DFT results

When the gas-phase dissociative electron attachment e⁻ + BMe2(NCO) → BMe2⁻ + NCO is calculated with r2SCAN-D4//ωB97X-D3(BJ) (remark: not checked against measurements), the 0 K thermochemical limit for the reaction is 5.78 eV.
We ran ωB97M-V//ωB97X-D3(BJ) on the gas-phase electron-impact dissociative ionization e + CF3CHFCF3 → CF3CHF⁺ + CF3 + 2e (parent molecule: 1,1,1,2,3,3,3-heptafluoropropane) and found that its 0 K thermochemical limit for the reaction is 13.55 eV.
When the gas-phase dissociative electron attachment e⁻ + AlOCl → AlO + Cl⁻ is calculated with ωB97M-V//ωB97X-D3(BJ) (remark: not checked against measurements), the 0 K thermochemical limit for the reaction is 0.78 eV.
We ran B2GP-PLYP-D3(BJ)//ωB97X-D3(BJ) on the gas-phase ion-pair formation e⁻ + EtPO3H2 → CH2P(O)(OH)2⁻ + CH3⁺ + e⁻ (parent molecule: ethylphosphonic acid) (remark: not checked against measurements) and found that its 0 K thermochemical limit for the reaction is 11.75 eV.
We ran ωB97M-V//ωB97X-D3(BJ) on the gas-phase dissociative ionization e⁻ + Zr(NMe2)2 → Zr(NMe2)⁺ (rearranged) + NMe2 + 2 e⁻ (remark: not checked against measurements; a ground state's spin is unsure; spin-contaminated) and found that its 0 K thermochemical limit for the reaction is 9.49 eV.
We ran PBE0-D3(BJ)//ωB97X-D3(BJ) on the gas-phase dissociative electron attachment e⁻ + TiMeF2 → TiMeF + F⁻ (remark: not checked against measurements) and found that its 0 K thermochemical limit for the reaction is 3.09 eV.
When the gas-phase ion-pair formation e⁻ + SiF2(OtBu) → SiF2⁻ + OtBu⁺ (rearranged) + e⁻ is calculated with B2GP-PLYP-D3(BJ)//ωB97X-D3(BJ) (remark: not checked against measurements), the 0 K thermochemical limit for the reaction is 8.59 eV.
We ran ωB97M-V//ωB97X-D3(BJ) on the gas-phase dissociative electron attachment e⁻ + SMe → CH3 + S⁻ (parent molecule: methanethiyl radical) (remark: not checked against measurements) and found that its 0 K thermochemical limit for the reaction is 1.05 eV.
We ran PBE0-D3(BJ)//ωB97X-D3(BJ) on the gas-phase ion-pair formation e⁻ + In(MeCp)Me → In(MeCp)⁺ + CH3⁻ + e⁻ (remark: not checked against measurements; a structure keeps a stray imaginary mode) and found that its 0 K thermochemical limit for the reaction is 7.74 eV.
We ran ωB97M-V//ωB97X-D3(BJ) on the gas-phase dissociative ionization e⁻ + SiCl3(acac) → SiCl3 + acac⁺ (rearranged) + 2 e⁻ (acac: acetylacetonato) (remark: not checked against measurements) and found that its 0 K thermochemical limit for the reaction is 12.50 eV.
We ran r2SCAN-D4//ωB97X-D3(BJ) on the electron-induced heterolysis SiH(NH2)3 → SiH(NH2)2⁺ + NH2⁻ in the gas phase (remark: not checked against measurements) and found that its 0 K thermochemical limit for the reaction is 9.86 eV.
We ran ωB97M-V//ωB97X-D3(BJ) on gas-phase dissociative attachment (e + W(OH)2 → OH⁻ + W(OH)) (remark: not checked against measurements; a ground state's spin is unsure) and found that its 0 K thermochemical limit for the reaction is 3.73 eV.
We ran r2SCAN-D4//ωB97X-D3(BJ) on the gas-phase dissociative ionization e⁻ + Ni(CO)3(CNMe) → Ni(CO)3 + CNMe⁺ + 2 e⁻ (CNMe: methyl isocyanide) (remark: not checked against measurements) and found that its 0 K thermochemical limit for the reaction is 12.58 eV.
We ran B2GP-PLYP-D3(BJ)//ωB97X-D3(BJ) on the gas-phase dissociative ionization e⁻ + AlH3(NCMe) → AlH2(NCMe)⁺ + H + 2 e⁻ (NCMe: acetonitrile) (remark: not checked against measurements) and found that its 0 K thermochemical limit for the reaction is 8.72 eV.
We ran CCSD(T)//ωB97X-D3(BJ) on the gas-phase dissociative ionization e⁻ + SnMe(OMe) → Sn(OMe) + CH3⁺ + 2 e⁻ (remark: not checked against measurements) and found that its 0 K thermochemical limit for the reaction is 12.30 eV.
When the gas-phase dissociative electron attachment e⁻ + InH2(iPr) → InH(iPr)⁻ + H is calculated with ωB97M-V//ωB97X-D3(BJ) (remark: not checked against measurements), the 0 K thermochemical limit for the reaction is 1.66 eV.
We ran B2GP-PLYP-D3(BJ)//ωB97X-D3(BJ) on the gas-phase dissociative ionization e⁻ + CoMe(CO)2 → Co(CO)2⁺ + CH3 + 2 e⁻ (remark: not checked against measurements) and found that its 0 K thermochemical limit for the reaction is 8.68 eV.
We ran ωB97M-V//ωB97X-D3(BJ) on the formation of the PF3⁺/IrCl(PF3)⁻ ion pair in electron collisions with free IrCl(PF3)2 molecules (remark: not checked against measurements; includes a large, rough spin-orbit shift) and found that its 0 K thermochemical limit for the reaction is 10.40 eV.
We ran ωB97M-V//ωB97X-D3(BJ) on the gas-phase dissociative ionization e⁻ + YCl2(OEt) → YCl(OEt)⁺ + Cl + 2 e⁻ (remark: not checked against measurements) and found that its 0 K thermochemical limit for the reaction is 11.24 eV.
When the gas-phase dissociative ionization e⁻ + SeO → Se + O⁺ + 2 e⁻ is calculated with CCSD(T)//ωB97X-D3(BJ) (remark: not checked against measurements), the 0 K thermochemical limit for the reaction is 17.79 eV.
We ran PBE0-D3(BJ)//ωB97X-D3(BJ) on electron-impact ion-pair formation from gas-phase Pd(OAc) giving Pd⁺ + OAc⁻ (remark: not checked against measurements) and found that its 0 K thermochemical limit for the reaction is 8.06 eV.
We ran PBE0-D3(BJ)//ωB97X-D3(BJ) on the gas-phase ion-pair formation e⁻ + WSCl → WCl⁺ + S⁻ + e⁻ (remark: not checked against measurements) and found that its 0 K thermochemical limit for the reaction is 11.38 eV.
We ran B2GP-PLYP-D3(BJ)//ωB97X-D3(BJ) on dissociative electron attachment to gas-phase WHCl2 yielding WHCl⁻ + Cl (remark: not checked against measurements) and found that its 0 K thermochemical limit for the reaction is 3.24 eV.
When the gas-phase ion-pair formation e⁻ + Ru(allyl)(CO) → Ru(allyl)⁻ + CO⁺ + e⁻ is calculated with ωB97M-V//ωB97X-D3(BJ) (remark: not checked against measurements; a ground state's spin is unsure; spin-contaminated; lacks the spin-orbit correction), the 0 K thermochemical limit for the reaction is 15.90 eV.